crystal, space group, theory, result
Ca₄RuAg, "C2/c, No. 15", DFT (r2SCAN), unscreened free-electron (Drude) plasma energy 2.59 eV; smallest principal value of unscreened ħω_p 2.15 eV; lowest-energy plasmon 9.53 eV; LSPR quality factor −ε′/ε″ (λ = 633 nm) 0.70; solar absorptance of an opaque sample 39 %; visible light transmission (VLT) through a 10 nm film 40 %
C₁₄H₁₃N₃O₆, "P2₁, No. 4", r2SCAN+rVV10, per-atom electron population of the occupied N(2p) states 2.6; normalized first moment of the occupied N 2p projected density of states about the VBM -7.39 eV